{"compound": "Cs2PtHgH6", "space_group": "P-3m1", "method": "r2SCAN", "E_form [eV atom⁻¹]": -0.35}
{"compound": "Au1 Sn2 Te1", "space_group": "R3m, No. 160", "method": "r2SCAN+rVV10", "N(EF) with SOC [per eV per atom]": 0.39}
{"compound": "Ag1 Cu2 In1 S4", "space_group": "I-42m, No. 121", "method": "r2SCAN", "shear modulus G [GPa]": 14.9, "elastic modulus (E) [GPa]": 41.9, "Poisson's ratio": 0.41, "ρ_calc [g cm⁻³]": 4.83, "bulk modulus of elasticity [GPa]": 74.9, "universal elastic anisotropy (AU)": 2.4}
{"compound": "copper indium disulfide", "space_group": "Pnma, No. 62", "method": "r2SCAN", "Bader volume averaged over Cu sites [Å3]": 13.9, "Bader volume averaged over In sites [Å3]": 15.6, "Bader volume averaged over S sites [Å3]": 24.3}
{"compound": "Cl2 F4 Na2 Pt1", "space_group": "C2/m, No. 12", "method": "r2SCAN", "n(Pt 5d) per atom summed over filled states": 7.6, "Pt 5d-band center vs. VBM (occupied states) [eV]": -3.35, "n(Cl 3p) per atom summed over filled states": 5.4, "Cl 3p-band center vs. VBM (occupied states) [eV]": -1.74, "n(F 2p) per atom summed over filled states": 5.6, "F 2p-band center vs. VBM (occupied states) [eV]": -3.56}
{"compound": "TaNi6Cu5", "space_group": "P2/m", "method": "r2SCAN", "mean net atomic charge of Ta from Bader analysis [e]": 1.29, "mean net atomic charge of Ni from Bader analysis [e]": -0.20, "mean net atomic charge of Cu from Bader analysis [e]": -0.02}
{"compound": "Ni4 Rh1", "space_group": "I4/m, No. 87", "method": "r2SCAN", "remark": "metallic, and in good metals electrons carry most of the heat", "ratio of bulk modulus to shear modulus": 2.17, "longitudinal wave velocity [km/s]": 6.05, "transverse sound velocity [km/s]": 3.23, "average acoustic velocity [km/s]": 3.61, "ΘD [K]": 479, "κ_min [W m-1 K-1]": 1.4}
{"compound": "Mg3 Ni5 O8", "space_group": "R-3m, No. 166", "method": "r2SCAN+U", "opposite-spin valence band edge below the VBM [eV]": 0.30, "opposite-spin conduction band edge above the CBM [eV]": 0.02}
{"compound": "Al4 Ba1 Bi2 O12", "space_group": "I4/m, No. 87", "method": "r2SCAN", "effective mass of electrons [m_0]": 0.56}
{"compound": "Na2 O6 Ti1 V2", "space_group": "C2/m, No. 12", "method": "r2SCAN+U shifted to the HSE06 gap", "static refractive index n(0)": 2.03, "high-frequency relative permittivity": 4.14, "real refractive index (589 nm)": 2.14, "zero-frequency electronic birefringence Δn(0)": 0.359, "589 nm birefringence": 0.499, "threshold energy for direct absorption of 1 per micrometer [eV]": 2.68}
{"compound": "Ti3NSe", "space_group": "Cmcm", "method": "r2SCAN", "hyperbolic spectral bandwidth Δ(ħω) [eV]": 0.00, "absorptive part ε2 of the interband dielectric function averaged from 800 to 2500 nm": 40}
{"compound": "Ge2 Ni2 Sc1 Si1", "space_group": "I4/mmm, No. 139", "method": "r2SCAN", "remark": "metallic, and in good metals electrons carry most of the heat", "ratio of bulk modulus to shear modulus": 2.15, "longitudinal wave velocity [km/s]": 5.89, "transverse sound velocity [km/s]": 3.15, "average acoustic velocity [km/s]": 3.52, "ΘD [K]": 425, "κ_min [W m-1 K-1]": 1.1}
{"compound": "Cu3 Hf2 Pt1", "space_group": "P4mm, No. 99", "method": "r2SCAN", "elastic constant C11 [GPa]": 198, "elastic constant C12 [GPa]": 152, "elastic constant C13 [GPa]": 118, "elastic constant C33 [GPa]": 291, "elastic constant C44 [GPa]": 60.9, "elastic constant C66 [GPa]": 121}
{"compound": "Ce(AsO4)Br", "space_group": "C2/m", "method": "r2SCAN", "Bader volume averaged over Ce sites [Å3]": 16.0, "Bader volume averaged over As sites [Å3]": 7.7, "Bader volume averaged over O sites [Å3]": 15.4, "Bader volume averaged over Br sites [Å3]": 33.0}
{"compound": "Li2MnS3", "space_group": "C2/m", "method": "r2SCAN", "electron density-of-states effective mass [m_0]": 2.4, "effective density of states in the conduction band at 300 K [cm⁻³]": 9.4e+19, "energy distance to the next-lowest conduction band with the same spin orientation [eV]": 0.06, "hole effective mass [m_0]": 0.91, "m*_DOS,h [m_0]": 1.4, "hole effective density of states (Nv) at 300 K [cm⁻³]": 4e+19}
{"compound": "WCr2Si6", "space_group": "C222", "method": "r2SCAN", "Si–Si nearest-neighbor distance [Å]": 2.43, "nearest-neighbour Cr–Si distance [Å]": 2.44, "nearest-neighbour W–Si distance [Å]": 2.55}